Calculated properties

[rev-vdW-DF2] bare Au(111) surface, ordered monolayer of the carboxylic acid C5H10O2 (R-COOH → RCOO* + ½ H2, R = butyl), 4.58 molecules/nm², 1 per cell (remark: without the herringbone reconstruction): count of tail torsion angles in the gauche state = 0 per cell, average number of bonds between adsorbate and surface, N_b = 2 per molecule, mean O_ads–Au_surf bond length = 2.24 Å
[LC-ωPBE-D3(BJ)/SMD//B3LYP-D4] aqueous cleavage of the Si-O bond of Si(OSi(OH)3)2(OH)-OSi(OH)3 (a cluster model of SiO2) by HF, 3 additional explicit water molecules, 1 M etchant, associative mechanism (remark: this method missed its lab check; in ωB97M-V/SMD it lies below a neighboring minimum, so is no barrier from that side): G(TS2) − G(separated reactants) for Si–O bond breaking with H transfer at 25 °C = 50.8 kJ mol⁻¹
[HSE06 on r²SCAN geometries] a-GaZnO (Ga:Zn = 2:1), Zn atom (neighbours O at 1.93, 1.94, 1.98 and 2.06 Å; nearest metal Ga at 3.06 Å; 2.32 Å from the defect) at interstitial H (charge +1; as a hydroxyl; nearest metals Zn at 2.3 Å, Ga at 2.4 Å, Zn at 2.6 Å, Zn at 2.8 Å and Ga at 3.1 Å) (remark: such values missed their lab check; a learned potential made the glass): ⁶⁷Zn quadrupolar coupling constant C_Q = -22.3 MHz, EFG asymmetry parameter η = 0.82
[DFT-r2SCAN] amorphous phase of In-Ga-Zn-O with 5:1:6 cation stoichiometry, O atom (neighbours Ga at 1.87 Å (which has 4 O), Zn at 2.06 Å (4 O), In at 2.16 Å (6 O), In at 2.26 Å (5 O)), pristine, quenched model 2 (remark: not checked against measurements; a learned potential made the glass): initial-state O 1s binding energy relative to the average for oxygen in the defect-free film = -0.15 eV
[ωB97M-V//ωB97X-D3(BJ)] gas-phase ion-pair formation e⁻ + GaMe(NMe2) → GaMe⁺ + NMe2⁻ + e⁻ (remark: not checked against measurements): thermochemical threshold at 0 K = 8.81 eV
[harmonic free energies on RPBE//rev-vdW-DF2] layer of Zn adatoms on the (111) surface of Cu, surface cell area 0.9 nm² (remark: not checked against measurements; rough, and ignores reactions): equilibrium coverage (200 °C, under 10 Pa of Zn) = 0.0 per nm², equilibrium coverage (300 °C, under 10 Pa of Zn) = 0.0 per nm², equilibrium coverage (400 °C, under 10 Pa of Zn) = 0.0 per nm²
[HSE06-D3(BJ)//r²SCAN+rVV10] α-cristobalite SiO2(101) with 4.9 single silanols per nm², reaction O-SiH(NMe2)2* + NH2 → O-SiH(NMe2)(NMeCH2)* + NH3 (hydrogen abstraction by a radical; following O-H* + SiH(NMe2)3 → O-SiH(NMe2)2* + HNMe2; the grafted Si is bonded to one O of the surface), 1.63 nm² cell (remark: not checked against measurements): ΔE from infinitely separated reactants to infinitely separated products = -0.70 eV, energy of the adsorbed products relative to the separated reactants, prior to desorption = -0.87 eV, desorption energy of the gas-phase product = 0.17 eV
[r²SCAN molecular dynamics] fluorinated monoclinic HfO2(-111), with 18.3 F per nm², one impact of a neutral 15 eV Ar atom, incident along the normal, aimed at a point 0.1 Å from the middle of the widest gap between the top atoms, on a line that passes 1.73 Å from F 1.0 Å above the top and 1.85 Å from F 0.3 Å above the top, slab at 0 K, at the moment of the greatest force on the projectile (remark: one trajectory, not a mean): F_projectile = 34.9 eV/Å, internuclear distance between the projectile and the closest Hf atom = 1.79 Å, projectile depth below the topmost host atom (negative if above) = -1.20 Å
[transition-state theory on r²SCAN+rVV10] 2×1-reconstructed clean Ge(001), reaction N (adatom) + Ge (top layer) → N (top layer) + Ge (adatom) (an adatom's exchange into the top layer), 2.56 nm² surface cell (remark: not checked against measurements): log10 k_int (k_int in s⁻¹, from an intermediate) at 300 °C = 9.2, log10 k_int (k_int in s⁻¹, from an intermediate) at 400 °C = 9.7, log10 k_int (k_int in s⁻¹, from an intermediate) at 500 °C = 10.1
[DFT-PBEsol] TiO₂ (anatase, 8 f.u.) with Ti partially replaced by 2 Sc and 2 Ta, stress-free P1̄ cell, most stable atomic arrangement found, axes from the ideal anatase unit cell (a ≤ b) (remark: the same calculation in r2SCAN+rVV10 missed its lab check): ω_soft (E ∥ a) = 53 cm-1, soft-mode wavenumber along b = 115 cm-1, wavenumber of the soft transverse optical phonon polarised along c = 115 cm-1, soft-mode fraction of the ionic dielectric constant along a = 0.23, soft-mode share of the b-axis lattice permittivity = 0.49, soft-mode share of the c-axis lattice permittivity = 0.11
[DFT-r2SCAN] low-density a-InGaZnO₄ (ρ = 5.53 g/cm³), O atom (bonded to 3 In and 1 Zn; 2.70 Å from the defect) at an O vacancy holding one H (charge -1; as H on metal; the missing O was bonded to 4 In; nearest metals In at 1.9 Å, In at 2.0 Å, In at 2.5 Å, In at 2.7 Å and Ga at 3.6 Å) (remark: not checked against measurements; a learned potential made the glass; metals trap two of the electrons, and in HSE06 such forms are almost never as stable as charge +1; includes a lasting rearrangement of the glass; without the cell's charged background, about 0.2 eV higher per unit of positive charge; with the core hole its sign may differ): initial-state O 1s binding energy relative to the average for oxygen in the defect-free film = -0.18 eV, ΔE_B(O 1s, initial state) with respect to the same site in the defect-free cell = -0.18 eV
[a collision-limit estimate on CCSD(T)//PBE0-D3(BJ) with Lindemann falloff] gas-phase reaction WOBr → WBr + O (remark: not checked against measurements): log10 of the upper limit to the rate constant in s⁻¹ at 300 °C in 100 Pa of N₂ = -56.0
[rev-vdW-DF2] vanadium on W's site beside C on S's site in free-standing monolayer 2H-WS2: equilibrium charge state at midgap = -1 e
[rev-vdW-DF2] SiH₂I(a) → SiHI(a) + H(a) step on the C49-TiSi₂(021) slab terminated by Si (bulk cell with a < c < b) (remark: not checked against measurements): Δ_rE for separately adsorbed species = -0.20 eV
[a collision-limit estimate on ωB97M(2)//PBE0-D3(BJ)] the gas-phase reaction Ge(NEt2)4 → Ge(NEt2)3 + NEt2 (remark: not checked against measurements): upper limit of log10 k∞ (k∞ in s⁻¹) at 200 °C = -12.8, upper limit of log10 k∞ (k∞ in s⁻¹) at 300 °C = -6.8, upper limit of log10 k∞ (k∞ in s⁻¹) at 400 °C = -2.6
[ωB97M-V//ωB97X-D3(BJ)] gas-phase dissociation GeF4(thf)⁺ (in loosely held pieces) → GeF4 + THF⁺, thf: tetrahydrofuran (remark: not checked against measurements): D(0 K) = 0.19 eV
[DFT-r2SCAN] amorphous phase of In-Ga-Zn-O with 4:2:3 cation stoichiometry, O atom (bonded to 1 In, 1 Ga and 2 Zn; 2.85 Å from the defect) at an O vacancy (charge 0; the missing O was bonded to 1 In and 2 Ga; nearest metals Ga at 1.5 Å, In at 1.7 Å, Ga at 2.9 Å, In at 3.0 Å and Zn at 3.2 Å) (remark: not checked against measurements; a learned potential made the glass; with the core hole its sign may differ): initial-state O 1s binding energy relative to the average for oxygen in the defect-free film = -0.10 eV, ΔE_B(O 1s, initial state) with respect to the same site in the defect-free cell = 0.04 eV
[DFT-HSE06] substitutional N on the O site in amorphous In-Ga-O (In:Ga = 2:1), 5-site average, replaced O surrounded by 2 In and 1 Ga (remark: a learned potential made the glass; not checked against measurements, and a related check on crystals missed; the RPA puts such levels lower in energy): E_CBM - E(+/-) = 0.54 eV
[CCSD(T)//ωB97X-D3(BJ)] gas-phase DI channel e⁻ + ScCl₃(CO) → 2e⁻ + ScCl₂(CO)⁺ + Cl (remark: not checked against measurements): thermochemical threshold at 0 K = 11.99 eV
[B2GP-PLYP-D3(BJ)//ωB97X-D3(BJ)] gas-phase dissociative electron attachment e⁻ + SiCl(OEt) → SiCl + OEt⁻ (remark: not checked against measurements): thermochemical threshold at 0 K = 3.20 eV
[r²SCAN+rVV10] Ru(0001) + 7.9 H/nm² (adsorbed on the bare surface), 0.76 nm² surface cell (remark: from a provisional projection): initial-state average ICOHP of the back bonds to Ru left unbroken, for surface Ru that gains 1 added H neighbors = -1.57 eV, ⟨ICOHP⟩ of intact Ru–Ru backbonds, after modification, surface Ru with 1 added H = -1.52 eV
[DFT-r2SCAN] (Li, Si)-codoped w-AlN with Li on 12.5% and Si on 25% of cation sites, zero stress, one Al₃₀Si₁₂Li₆N₄₈ special quasirandom structure (SQS), single-domain (remark: not checked against measurements): e33 piezoelectric coefficient = 1.41 C/m2, e31 piezoelectric coefficient = -0.47 C/m2, e15 piezoelectric coefficient = -0.24 C/m2, e31,f piezoelectric coefficient of a substrate-clamped film = -0.85 C/m2
[DFT-PBEsol] Ba-doped polar orthorhombic ZrO₂ (Pca2₁) with Ba on 3.12% of cation sites and charge-compensating vacancies on 1.56% of O sites, epitaxially strained to the (001) plane of the polar phase at +2% biaxial strain, in its own lowest-energy orientation, single Zr₃₁BaO₆₃ SQS (remark: not checked against measurements): shortest pseudocubic lattice parameter = 4.997 Å, length of the middle pseudocubic axis = 5.154 Å, longest edge of the pseudocubic cell = 5.382 Å
[r²SCAN+rVV10//rev-vdW-DF2] elementary step CHNH* → CH* + NH* on Ni-terminated δ-phase Ni₂Si(100) (b < a < c setting) (remark: the same calculation in rev-vdW-DF2 missed its lab check): activation barrier relative to the adsorbed reactant = 1.39 eV